PBEsol predicts that the (11-20) surface of BaRhAg2In4 in R-3m (4.6 Å film) has a surface energy of 0.77 J/m².
HSE06 predicts that the (100) surface of SrBe2PAs in I4mm (5.6 Å film) (remark: doubtful: it includes the strain energy of another functional's geometry) has a surface energy of 1.08 J/m².
r2SCAN predicts that the (110) surface plane of Ag8Ga in #139 (thickness t = 12.1 Å) has a surface energy of 1.05 J/m².
SevenNet-l3i5 (machine-learned potential) gives the (101) surface plane of Co2PtNi2Al5 in #123 (thickness t = 11.1 Å) a surface energy of 1.92 J/m².
HSE06 gives the (100) surface plane of RbBa2TaO5 in #71 (thickness t = 6.1 Å) a surface energy of 0.75 J/m².
r2SCAN gives the (11-20) surface plane of Sc2SbSe in #187 (thickness t = 9.8 Å) a surface energy of 0.96 J/m².
N12 predicts that the (11-20) surface plane of ordered Hg0.75Zn0.25Te in #160 (thickness t = 6.8 Å) (remark: doubtful: it includes the strain energy of another functional's geometry) has a surface energy of 0.10 J/m².
HSEsol predicts that the (11-20) surface plane of CaAu2Al in #166 (thickness t = 6.7 Å) (remark: doubtful: it includes the strain energy of another functional's geometry) has a surface energy of 1.02 J/m².
PET-OMat-S (machine-learned potential) predicts that the (010) surface plane of IrRh2In3 in #65 (thickness t = 6.6 Å) has a surface energy of 1.08 J/m².
HISS predicts that the (11-20) surface plane of YScAl2N4 in #160 (thickness t = 6.2 Å) (remark: doubtful: it includes the strain energy of another functional's geometry) has a surface energy of 2.14 J/m².
HSE06 predicts that the (11-20) surface plane of C40 vanadium disilicide in #180 (thickness t = 7.5 Å) (remark: doubtful: it includes the strain energy of another functional's geometry) has a surface energy of 2.42 J/m².
PBEsol gives the (100) surface plane of Pt7Ni4 in #2 (thickness t = 4.5 Å) a surface energy of 2.36 J/m².